Computed values

| compound | symmetry | case | theory | theoretical band gap [eV] |
|---|---|---|---|---|
| WSeTe | P-3m1, No. 164 | free-standing 2D crystal, thickness of 4 layers | HSE06@PBE | 1.16 |